DFT results

1. amorphous InGaZnO4 with 6.9 OH groups/nm², surface Ga atom (bonded to 5 O; 2.7 Å below the adsorbate-free surface's top heavy atom) beside intact adsorbed AlCl3, coverage 0.86 per nm²: HSE06 ΔSCF on r2SCAN+rVV10 geometries (remark: its lab check passed, but had no case like this; one small patch, and a learned potential made the glass; the surface is metastable, as it has a lower form; a bond of the surface opens) Ga 2p3/2 binding energy shift relative to the substrate peak 0.60 eV
2. bare (010) β-Ga2O3, surface Ga atom (bonded to 3 O, and to N of the adsorbate; 0.1 Å below the adsorbate-free surface's top heavy atom) beside the adsorbed product of the step SiMe3(NMe2) → SiMe3* + NMe2*, coverage 0.73 per nm²: HSE06 ΔSCF on r2SCAN+rVV10 geometries (remark: its lab check passed, but had no case like this; the surface is metastable, as it has a lower form; the product may have lower forms) Ga 2p3/2 binding energy shift relative to the substrate peak -0.29 eV
3. bare GaN(10-10), surface Ga atom (bonded to 3 N, and to O of the adsorbate; 0.1 Å below the adsorbate-free surface's top heavy atom) beside reacted acetic acid (split into C2H3O2 (on Ga) and H (on N)), coverage 1.01 per nm²: PBEsol ΔSCF on r2SCAN+rVV10 geometries (remark: its lab check passed, but had no case like this; other products may be lower) Ga 2p3/2 binding energy shift relative to the substrate peak 0.80 eV
4. hydroxylated m-HfO2(-111) with terminal and bridging OH coverages of 2.3 and 2.3 nm⁻², Ga atom (bonded to 3 C, and to O of the surface) of intact adsorbed GaMe3, coverage 0.76 per nm²: r2SCAN ΔSCF on r2SCAN+rVV10 geometries (remark: not checked against measurements) chemical shift of the Ga 2p3/2 binding energy referenced to Ga bonded to 3 C in trimethylgallium (TMG) vapor -1.88 eV, initial-state part of the Ga 2p3/2 shift (relative to Ga bonded to 3 C in gaseous GaMe3) -0.69 eV, final-state (screening) part of the Ga 2p3/2 shift (relative to Ga bonded to 3 C in gaseous GaMe3) -1.19 eV